Calculated properties

| crystal | space group | functional | remark | formation energy [eV/atom] |
|---|---|---|---|---|
| AlCu3In2Se6 | C2 | r2SCAN+D3(BJ) | - | -0.46 |
| AgBi2F8 | C2/m | HSE06 hybrid DFT | doubtful: it includes the strain energy of another functional's geometry | -2.00 |
| MoReS2Se2 | Pm | r2SCAN+D3(BJ) | - | -0.60 |
| Ag2Br2Cl3Cs3 | I4/mmm | DFT-LDA | doubtful: it includes the strain energy of another functional's geometry | -1.54 |
| Ru3Ge | P63/mmc | LAK | - | 0.11 |
| Sc6MnAs2 | P-62m | HSE06 hybrid DFT | doubtful: it includes the strain energy of another functional's geometry | -0.57 |
| AsMg2P7 | P1 | r2SCAN meta-GGA | - | -0.38 |
| CuRu2Ti3 | P4/mmm | vdW-DF3-opt2 | doubtful: it includes the strain energy of another functional's geometry | -0.53 |
| Br2IInK | P1 | r2SCAN+D3(BJ) | - | -1.42 |
| Co3Ga2Ge2 | Immm | N12 | doubtful: it includes the strain energy of another functional's geometry | -0.42 |
| Fe3AlInSi3 | P-1 | DFT-LDA | doubtful: it includes the strain energy of another functional's geometry | -0.46 |
| La3Y2 | R-3m | HSE06 hybrid DFT | doubtful: it includes the strain energy of another functional's geometry | 0.02 |